Computed values

hybrid DFT (HSE06) predicts that MgF2 (I41/amd) has a theoretical minimum direct band gap of 9.86 eV. As measured, MgF2 (P42/mnm) has a band gap of 12.2 eV.
DFT (r2SCAN) gives As4 Cd1 La2 (Pm, No. 6) a mean atomic volume of 25.7 Å^3/atom.
hybrid DFT (HSE06) gives Bi1 Ga1 Sn2 (I4̄2d, No. 122) a theoretical band gap of 0.00 eV.
DFT (r2SCAN) predicts that the (511) face of Al2 Hf1 (Cmmm, No. 65) has a vacuum work function of 4.09 eV.
DFT (r2SCAN) gives P1 Se2 Ti2 (R3̄m, No. 166) a formation enthalpy of -1.29 eV/atom.
vdW-DF-cx gives Ca1 N1 Sr1 (C2/m, No. 12) a mean atomic volume of 25.9 Å^3/atom.
DFT (r2SCAN) gives Ce1 Gd3 O6 (Ia3̄, No. 206) a D_calc of 7.27 g/cc, a formation energy with respect to competing phases of 0 meV atom⁻¹ and an E_coh per atom of 7.01 eV/atom.
hybrid DFT (HSE06) predicts that Ge1 Ru2 Ti1 (P6₃/mmc, No. 194) has a highest magnetic moment on any atom of 0.11 μ_B and a μ_0M_s of 0.07 T.
DFT (r2SCAN) predicts that RbBaZrNbO6 (P4/nmm) has a clamped-ion permittivity ε∞ computed with the r2SCAN functional of 4.85.
DFT (r2SCAN) gives the (010) face of cesium ditungstate (Cs₂W₂O₇) (P1̄, No. 2) (remark: perhaps lowered by a distortion) a surface energy per unit area of 0.17 J/m^2.
DFT (r2SCAN) predicts that Ba2 O6 Sb1 Sc1 (Fm3̄m, No. 225) has a bulk modulus B of 154 GPa.
DFT (r2SCAN) gives Ir1 Ni3 Y3 (R3̄, No. 148) a formation enthalpy of -0.39 eV/atom.
DFT (r2SCAN) predicts that InTi3N2 (P63/mmc) has a bulk modulus B of 179 GPa.
DFT (r2SCAN) predicts that the (112̄0) face of Ag4 Ni1 Sn4 (P6̄m2, No. 187) (spin-paired calculation) has a vacuum work function of 4.35 eV.
DFT (r2SCAN) gives Ag3AlF6 (C2/m) a G of 15 GPa and an elastic modulus (E) of 43 GPa.
r²SCAN+rVV10 predicts that Ge31NbTe8Se24 (R3m) has a formation enthalpy of -0.13 eV/atom.